Computed values

## Al/Sc-terminated Al3Sc(111) with adsorbed AlBrI
rev-vdW-DF2 results
shortest Al-Al bond length at the adsorbate/surface interface: 2.65 Å
minimum adsorbate–surface Al–Sc distance: 2.99 Å
minimum adsorbate–surface I–Sc distance: 3.02 Å
Al–Br bond length in the adsorbate: 2.29 Å
Al–I bond length in the adsorbate: 2.67 Å

## AlH2I adsorbate on Al3Ta(110), Al-terminated
rev-vdW-DF2 results
shortest Al-Al bond length at the adsorbate/surface interface: 2.62 Å
minimum adsorbate–surface Al–Ta distance: 2.70 Å
minimum adsorbate–surface H–Al distance: 1.78 Å
longest aluminum-hydrogen bond length in the adsorbate: 1.77 Å
Al–I bond length in the adsorbate: 2.57 Å

## AlCl adsorbed on Al-terminated θ-CuAl2(001) precovered with 15.7 Al per nm², 1.46 nm² of surface per periodic cell
rev-vdW-DF2 results
remark: the surface itself rearranges; an adsorbed state may be short-lived
shortest Al-Al bond length at the adsorbate/surface interface: 2.58 Å
Al–Cl bond length in the adsorbate: 2.13 Å

## AlH(CH3) on Al/Ni-terminated NiAl(110) with 12.8 preadsorbed Al atoms/nm², 0.94 nm² of surface per periodic cell
rev-vdW-DF2 results
remark: an adsorbed state may be short-lived
shortest Al-Al bond length at the adsorbate/surface interface: 2.57 Å
minimum adsorbate–surface H–Al distance: 1.73 Å
Al–C bond length in the adsorbate: 1.96 Å
C–H bond length in the adsorbate: 1.10 Å
Al–H bond length in the adsorbate: 1.81 Å

## adsorbed Al(C2H5)2Br on the Al-terminated γ-TiAl(110) surface
rev-vdW-DF2 results
remark: some starts fell apart, so it may be short-lived
shortest Al-Al bond length at the adsorbate/surface interface: 2.66 Å
minimum adsorbate–surface Al–Ti distance: 2.77 Å
minimum adsorbate–surface Br–Al distance: 2.53 Å
minimum adsorbate–surface C–Al distance: 2.13 Å
Al–Br bond length in the adsorbate: 2.62 Å
longest aluminum-carbon bond length in the adsorbate: 2.40 Å

## AlH3Br adsorbed on Al-terminated Al3Ti(110)
rev-vdW-DF2 results
remark: some starts fell apart, so it may be short-lived
shortest Al-Al bond length at the adsorbate/surface interface: 2.58 Å
minimum adsorbate–surface Al–Ti distance: 2.70 Å
minimum adsorbate–surface H–Al distance: 1.77 Å
minimum adsorbate–surface H–Ti distance: 1.86 Å
Al–Br bond length in the adsorbate: 2.31 Å
longest aluminum-hydrogen bond length in the adsorbate: 1.97 Å

## AlH(CH3)F adsorbed on Al-terminated RuAl(100)
rev-vdW-DF2 results
shortest Al-Al bond length at the adsorbate/surface interface: 2.59 Å
minimum adsorbate–surface Al–Ru distance: 2.61 Å
minimum adsorbate–surface F–Al distance: 1.88 Å
minimum adsorbate–surface H–Al distance: 1.76 Å
Al–C bond length in the adsorbate: 1.97 Å
C–H bond length in the adsorbate: 1.10 Å